HSE06 ΔSCF on r2SCAN+rVV10 geometries gives an O atom (in ClMoO2; bonded to Mo, and to Hf of the surface) of the adsorbed product of the step O-H* + MoO2Cl2 → O-MoO2Cl* + HCl on a-HfO2 (6.7 OH/nm²) (adsorbate coverage of 0.84 per nm²) (remark: not checked against measurements; one small patch, and a learned potential made the glass; the product may have lower forms) an O 1s core-level shift with respect to Mo-bound O in gaseous MoO2Cl2 of -3.42 eV.

r2SCAN predicts that a Ga atom (bonded to 4 O; 3.93 Å from the defect) at an O vacancy (charge +2; the missing O was bonded to 2 In and 1 Ga; nearest metals In at 2.3 Å, In at 2.5 Å, Ga at 3.0 Å, In at 3.2 Å and Ga at 3.4 Å) in amorphous InGaZnO4 (remark: such values missed their lab check; a learned potential made the glass) has a ⁷¹Ga quadrupolar coupling constant C_Q of 16.4 MHz and an asymmetry parameter of the nuclear quadrupole interaction of 0.77.

HSE06 on r2SCAN geometries gives an O atom (bonded to 3 In and 1 Zn; 2.80 Å from the defect) at interstitial H (charge -1; as a hydroxyl; nearest metals In at 2.5 Å, In at 2.6 Å, In at 2.6 Å, In at 2.7 Å and Zn at 3.4 Å) in amorphous In-Ga-Zn-O (In:Ga:Zn = 5:1:3) (remark: such values missed their lab check; a learned potential made the glass; it may ionize in a larger cell; metals trap two of the electrons, and in HSE06 such forms are almost never as stable as charge +1; includes a lasting rearrangement of the glass) a C_Q (e²qQ/h) of ¹⁷O of -2.54 MHz.

transition-state theory on r2SCAN+rVV10 predicts that bis(cyclopentadienyl)cobalt adsorbed on Co (0001), bare (0.84 nm² surface unit cell, gas-phase pressure of 10 Pa) (remark: crowded by its periodic images; the adsorbed molecule has a nearly broken bond) has a log10 of the fractional coverage of physisorbed or chemisorbed intact molecules in equilibrium with the gas at 250 °C, not counting reactions of 0.0.